Simulation summary

At the r2SCAN level, an O vacancy near the interface of amorphous HfO2 on amorphous InGa3Zn2O8 (0.7 Å into the amorphous InGa3Zn2O8 from interface 2, at a site bonded to 1 Ga + 1 Hf + 1 Zn) (remark: one site in one model; shallow levels aren't counted; a lower structure may be missing) shows a lowest-formation-energy charge state across the whole amorphous InGa3Zn2O8 band gap of 2 e.